First-principles data

Ta2WSi6 (C222, orthorhombic) was studied in MACE-MPA-0 (machine-learned potential) (remark: without LO-TO splitting), where its maximum zone-center phonon frequency (no LO-TO splitting) equals 412 cm⁻¹.

MoSiC2 (P6_3mc, hexagonal) (+2% biaxial strain in the (0001) plane) was studied in GGA-PBE, where its (0001) out-of-plane strain equals -1.057 %.

Mg2CdZn2Se5 (Imm2, orthorhombic) was studied in MACE-MPA-0 (machine-learned potential), where its formation energy per atom equals -0.9 eV/atom.

B2NSb (P3m1, trigonal) (+2% biaxial strain in the (0001) plane) was studied in r²SCAN, where its total DOS at the Fermi energy equals 0.202 states/eV per atom.

Within GGA-PBEsol, ScZnAlO4 (R3m) (-1% biaxial strain in the (0001) plane) is found to have a me* of 0.40 m₀.

Sn3SiGe4 (P-43m, cubic) (-2.4% biaxial strain in the (001) plane) was studied in GGA-PBEsol, where its DOS within ~0.2 eV of EF equals 0.031 states/eV per atom, its energy difference ΔE with respect to the unstrained lattice equals 10.11 meV per atom and its direction-averaged in-plane stress σip (positive for tension) equals -2.529 GPa.

MoC (Cmcm, orthorhombic) was studied in LAK, where its DOS within ~0.2 eV of EF equals 0.466 states/eV per atom and its ⟨vF⟩ equals 6.258 10⁵ m/s.

Ge3Si3C2 (Pmm2, orthorhombic) (+2.4% biaxial strain in the (001) plane) was studied in GFN1-xTB (tight binding), where its DOS within ~0.4 eV of EF equals 0.126 states/eV per atom.